Simulation summary

## orthorhombic AuIn3SnSb (space group Pmm2), Ga replacing Sn, 1 in 4
r2SCAN+D3(BJ) results
average DOS within approximately ±0.4 eV of the Fermi level: 0.423 states/eV per atom

## D03 Fe3Al, Au replacing Fe (next to 8 Fe), 1 in 24
BEEF-vdW results
average DOS within approximately ±0.4 eV of the Fermi level: 0.966 states/eV per atom
spin polarization near the Fermi level: -48.74 %
maximum atom-resolved spin moment: 2.429 μB

## trigonal TaWMo2N4 (space group P-3m1), Mn replacing Mo, 1 in 8
r²SCAN results
average DOS within approximately ±0.4 eV of the Fermi level: 0.350 states/eV per atom
spin polarization near the Fermi level: 9.61 %
total magnetization of the cell: 3.579 μB
maximum atom-resolved spin moment: 3.610 μB

## ZrMnGe2 (space group P4/nmm), Mo substituting for Mn, 1 in 8
DFT-LDA results
average DOS within approximately ±0.4 eV of the Fermi level: 0.548 states/eV per atom
spin polarization near the Fermi level: 8.34 %

## monoclinic Sc4CN (space group C2/m), neutral N antisite on the C site, 36-atom cell
HSE results
average DOS within approximately ±0.4 eV of the Fermi level: 0.438 states/eV per atom

## hexagonal ordered Ba0.5Sr0.5Au2 (space group P6/mmm), neutral missing Au atom, 24-atom cell
WC results
average DOS within approximately ±0.4 eV of the Fermi level: 0.343 states/eV per atom

## Fe2PtNi (space group I4/mmm), Ru substituting for Fe, 1 in 16
GGA-PBEsol results
average DOS within approximately ±0.4 eV of the Fermi level: 0.836 states/eV per atom
spin polarization near the Fermi level: -17.53 %
maximum atom-resolved spin moment: 2.861 μB

## cubic WCrMn4 (space group F-43m)
HISS results
average DOS within approximately ±0.4 eV of the Fermi level: 0.653 states/eV per atom